{"formula": "Ca5In2Sb6", "sg": "Pbam", "xc": "r2SCAN+rVV10", "m_e* [m0]": 0.34}
{"formula": "Cs2PbCl4", "sg": "I4/mmm", "xc": "r2SCAN+rVV10", "m_e* [m0]": 0.40}
{"formula": "CaCo2Mn4O12", "sg": "C2", "xc": "r2SCAN+U+rVV10", "m_e* [m0]": 2.20}
{"formula": "Sr2PdSn2O8", "sg": "C2/m", "xc": "r2SCAN", "m_e* [m0]": 2.80}
{"formula": "KAgIBr6", "sg": "P1", "xc": "r2SCAN+rVV10", "m_e* [m0]": 0.57}
{"formula": "Na2CeUSe4", "sg": "P2/m", "xc": "r2SCAN+rVV10", "m_e* [m0]": 0.80}
{"formula": "Sr2Sn(Se4)(OH)6·6H2O", "sg": "P-1", "xc": "r2SCAN+rVV10", "m_e* [m0]": 0.50}
{"formula": "NaSrMg2F7", "sg": "Imma", "xc": "r2SCAN", "m_e* [m0]": 0.55}
{"formula": "MgZrSe2", "sg": "P63/mmc", "xc": "r2SCAN", "m_e* [m0]": 0.66}
{"formula": "ZnCoPuO6", "sg": "P-31c", "xc": "r2SCAN+U", "m_e* [m0]": 7.50}
{"formula": "potassium tetrachloroplumbate(II) (K2PbCl4)", "sg": "Pbam", "xc": "r2SCAN+rVV10", "m_e* [m0]": 0.84}
{"formula": "Tl3(CO3)F", "sg": "P63/m", "xc": "r2SCAN", "m_e* [m0]": 0.85}
{"formula": "NaCo2TeO6", "sg": "R3", "xc": "r2SCAN+U", "m_e* [m0]": 5.70}
{"formula": "Lu2PoO2", "sg": "I4/mmm", "xc": "r2SCAN", "m_e* [m0]": 1.00}
{"formula": "KCuVBr5", "sg": "C2/c", "xc": "r2SCAN+U+rVV10", "m_e* [m0]": 2.90}
{"formula": "CaSb4Te7", "sg": "P-3m1", "xc": "r2SCAN+rVV10", "m_e* [m0]": 0.45}
{"formula": "Cs3SmTb2Te6", "sg": "C2/m", "xc": "r2SCAN+rVV10", "m_e* [m0]": 0.46}
{"formula": "C12H12N2", "sg": "P-1", "xc": "r2SCAN+rVV10", "m_e* [m0]": 3.50}
{"formula": "KBS2", "sg": "R-3c", "xc": "r2SCAN", "m_e* [m0]": 3.10}
{"formula": "BaBiS3", "sg": "P212121", "xc": "r2SCAN+rVV10", "m_e* [m0]": 1.50}
{"formula": "Tl2Ba2O5", "sg": "Pnma", "xc": "r2SCAN", "m_e* [m0]": 1.10}
{"formula": "PbOsCl6", "sg": "C2/c", "xc": "r2SCAN+rVV10", "m_e* [m0]": 16.00}
{"formula": "CuZnPu2O8", "sg": "Cmmm", "xc": "r2SCAN", "m_e* [m0]": 2.00}
{"formula": "LaMgAuP2", "sg": "P3m1", "xc": "r2SCAN", "m_e* [m0]": 0.50}